| crystal | system | theory | remark | mean F-Ga ICOHP for added F bonded to 1 Ga [eV] | mean BO(F–Ga) by ICOBI, added F bonded to 1 Ga |
|---|---|---|---|---|---|
| reconstruction of the clean β-phase Ga2O3 (010) face, after HF adsorption (7.3 molecules nm⁻²) | surface area of 1.37 nm² per cell | r²SCAN+rVV10 | a rebuilt layer, which a real surface needn't reach; from a provisional projection | -6.53 | 0.58 |